Calculated properties

At the r2SCAN+rVV10 level, the reaction O-H* + O-Al(OH)2* → (O)2Al(OH)* + H2O (condensation; following O-H* + AlMe3 → O-AlMe2* + CH4 and then O-AlMe2* + H2O → O-AlMe(OH)* + CH4 and then O-AlMe(OH)* + H2O → O-Al(OH)2* + CH4; the grafted Al is bonded to one O and one OH of the surface) on amorphous SiO2 surface with 4.1 OH groups per square nanometer (calculated in a cell of 1.45 square nanometers) (remark: one patch of a glass that a learned potential made) shows a zero-point energy correction to the activation energy of -0.09 eV and a zero-point contribution to the reaction energy, products at infinite separation of -0.09 eV.